Calculated properties

Mo at the Σ3 (112)[1-10] symmetric tilt grain boundary in fcc Rh, substituting for Rh 3.6 Å from the boundary plane, one solute atom per 0.71 nm²
functional: DFT (r2SCAN)
remark: this method missed its lab check
segregation energy from a substitutional site in bulk Rh (negative if bound): 0.10 eV

fivefold-coordinated site on ScF3(100), reaction Sc(acac)2* + F* + Sn(acac)2(g) → Sc(acac)3* + SnF(acac)(g) at a top Sc atom (originally bonded to 5 F), 1.62 nm² slab cell
functional: RPBE//r2SCAN+rVV10
remark: not checked against measurements; a state may be metastable; crowded by its periodic images; includes a rearrangement of the surface
reaction energy of the ligand's uptake: 2.44 eV